First-principles data

| crystal | symmetry | theory | electron effective mass [m_0] |
|---|---|---|---|
| LaAcN2 | R-3m | r²SCAN | 0.27 |
| FrLiSO3·2H2O | Cm | r²SCAN | 0.89 |
| lithium zinc thiophosphate | I-4 | r²SCAN | 1.30 |
| Sr2LaNbN4 | Pmn21 | r²SCAN | 0.91 |